{"compound": "AuCoF₆", "space_group": "No. 2", "system": "two-dimensional structure, 3-layer", "method": "rVV10", "electron affinity [eV]": 7.76}
{"compound": "Hf₆CrSnPb", "space_group": "No. 174", "method": "r²SCAN", "formation energy from the elements [eV atom⁻¹]": -0.15}
{"compound": "Sc₁₂TiIn₃", "space_group": "No. 123", "method": "r²SCAN+rVV10", "density of states within about 0.4 eV of the Fermi energy [states/eV per atom]": 1.345}
{"compound": "BiSF", "space_group": "Pnma", "system": "neutral F vacancy, 24-atom cell, from the pure elements", "method": "HSE06+D3(BJ)", "remark": "doubtful: it includes the strain energy of another functional's geometry", "E_form [eV]": 4.47}
{"compound": "VOF₂ (vanadyl difluoride)", "space_group": "No. 44", "system": "two-dimensional structure, 3-layer", "method": "BEEF-vdW", "magnetic moment [Bohr magnetons per atom]": 0.25}
{"compound": "L12 TiIr₃", "space_group": "No. 221", "system": "Rh at the Ti position (Rh_Ti), substituted fraction x = 1/8", "method": "r²SCAN", "length of lattice vector a [Å]": 3.857, "average distance from the impurity site to the 12 nearest atoms [Å]": 2.703, "volumetric strain based on volume per atom [%]": -0.043}
{"compound": "CsAuS", "space_group": "Cmcm", "system": "P substituting for S, 1 in 8", "method": "PBEsol+SOC", "net spin magnetic moment per cell [μB]": 0.994, "highest spin moment of any atom [μB]": 0.242, "maximum absolute site-resolved orbital moment m_orb [μB]": 0.027}
{"compound": "Sr₇CaNi₂S₁₂", "space_group": "No. 155", "method": "HSE06", "cell volume per atom [Å³ per atom]": 23.3}
{"compound": "CrGa₂AlO₆", "space_group": "No. 146", "method": "PBEsol+DMFT", "largest long-lived d-shell local moment in the paramagnetic state [μB]": 2.941, "instantaneous d-shell moment (maximum over sites) [μB]": 3.071}
{"compound": "MgYSc", "space_group": "No. 129", "method": "optB88-vdW", "remark": "doubtful: it includes the strain energy of another functional's geometry", "formation energy from the elements [eV atom⁻¹]": -0.01}
{"compound": "HfCu4Al", "space_group": "F-43m", "system": "neutral Cu-on-Hf antisite, 48-atom cell, from the pure elements", "method": "LDA", "remark": "doubtful: it includes the strain energy of another functional's geometry", "E_form [eV]": 0.63}
{"compound": "CaMnFeSi₂", "space_group": "No. 119", "system": "(100) surface, 3.8-Å-thick slab", "method": "GGA-PBEsol", "highest spin moment of any atom [μB]": 3.017}
{"compound": "HoAgTe2", "space_group": "P-421m", "method": "r²SCAN", "magnetic moment [Bohr magnetons per atom]": 1.00}
{"compound": "In5AlP2As4", "space_group": "P3m1", "method": "HSE06", "calculated largest energy gap near the Fermi level [eV]": 0.859, "calculated HOMO-LUMO gap [eV]": 0.859}
{"compound": "RbCdInBr₆", "space_group": "No. 149", "method": "LDA", "remark": "doubtful: it relaxed to a cell whose proportions differ from the given one's by over 8%", "cell volume per atom [Å³ per atom]": 31.5}
{"compound": "Y₂Ni₂Ga", "space_group": "No. 71", "method": "GGA-PBEsol", "density of states within about 0.4 eV of the Fermi energy [states/eV per atom]": 0.767}
{"compound": "ZnPbTi₄N₂", "space_group": "No. 187", "system": "neutral N vacancy defect (v_N), calculated in a cell of 32 atoms", "method": "optB88-vdW", "density of states within about 0.4 eV of the Fermi energy [states/eV per atom]": 0.667}
{"compound": "La₃NbO₇", "space_group": "No. 63", "system": "Ir at the Nb position (Ir_Nb), substituted fraction x = 1/4", "method": "HSE06", "substitution energy E_sub [eV]": 8.01}
{"compound": "Ir₃Co₂", "space_group": "No. 166", "system": "(101̄1) surface, 9.2-Å-thick slab", "method": "LDA", "density of states within about 0.2 eV of the Fermi energy [states/eV per atom]": 1.559, "degree of spin polarisation around E_F [%]": -20.42, "highest spin moment of any atom [μB]": 1.657}
{"compound": "Ti₃N", "space_group": "No. 182", "system": "neutral native Ti interstitial (Tiᵢ), 24-atom supercell, N-rich conditions", "method": "PET-OMAD-S (machine-learned potential)", "E_form [eV]": 4.52}
{"compound": "Sr₂SnO₄ (distrontium stannate)", "space_group": "No. 138", "system": "Ti at the Sn position (Ti_Sn), substituted fraction x = 1/4", "method": "r²SCAN", "substitution energy E_sub [eV]": -4.77}
{"compound": "In3Ga2AsSb4", "space_group": "Imm2", "method": "MACE-MPA-0+D3(BJ) (machine-learned potential)", "lowest ω_opt(Γ) (< 0 if imaginary) [cm-1]": 36.00}
{"compound": "FeCo₆Ni₅", "space_group": "No. 71", "system": "(001) surface, 15.5-Å-thick slab", "method": "r²SCAN", "surface energy σ [J m-2]": 2.45}
{"compound": "Cr₅B₂P", "space_group": "No. 69", "system": "Sb at the Cr position (Sb_Cr) (9-fold site), substituted fraction x = 1/20", "method": "MS-PBEl", "remark": "doubtful: it includes the strain energy of another functional's geometry", "substitution energy E_sub [eV]": 4.67}
{"compound": "ilmenite-type sodium manganese trichloride", "system": "(101̄1) surface, 16.2-Å-thick slab", "method": "PET-OMat-S (machine-learned potential)", "surface energy σ [J m-2]": 0.20}
{"compound": "wurtzite aluminium arsenide", "space_group": "No. 186", "system": "(112̄0) surface, 10.0-Å-thick slab", "measured": "AlAs (F-43m): electron affinity 3.5 eV (approximate value)", "method": "HSE06@PBE", "electron affinity [eV]": 3.56}
{"compound": "ScO2", "space_group": "C2/m", "method": "LDA", "calculated electronic band gap [eV]": 3.28}
{"compound": "KZrF₅", "space_group": "No. 71", "system": "(001) surface, 4.6-Å-thick slab", "method": "SevenNet-l3i5+D3(BJ) (machine-learned potential)", "surface energy σ [J m-2]": 0.29}
{"compound": "Zr₆MoAg", "space_group": "No. 12", "system": "Pb at the Mo position (Pb_Mo), substituted fraction x = 1/4", "method": "vdW-DF-cx", "remark": "doubtful: it includes the strain energy of another functional's geometry", "substitution energy E_sub [eV]": -0.44}
{"compound": "Ba₂Pt₃AgSn₄", "space_group": "No. 115", "system": "neutral Sn on the Pt site (Sn_Pt) (5-fold site), 30-atom supercell, referenced to the pure elements", "method": "HSE06", "remark": "doubtful: it includes the strain energy of another functional's geometry", "E_form [eV]": 1.35}
{"compound": "Pd₄Au₃", "space_group": "No. 71", "system": "(010) surface, 7.9-Å-thick slab", "method": "HSE06", "WF [eV]": 5.22}
{"compound": "L12 TiRh₃", "system": "Zn at the Rh position (Zn_Rh), substituted fraction x = 1/24", "method": "HSE06", "density of states within about 0.4 eV of the Fermi energy [states/eV per atom]": 0.547}